Simulation summary

fluorinated bixbyite In$_2$O$_3$(111) at a coverage of 10.1 F atoms nm⁻² | HSE06 ΔSCF on r2SCAN+rVV10 geometries (remark: its lab check passed, but had no case like this; one of several forms of this termination; its calibration, in a metal, may not carry over) | BE(In 3d5/2) relative to E$_{vac}$ for interior atoms ~5 Å beneath the surface (single-line experimental calibration) 450.62 eV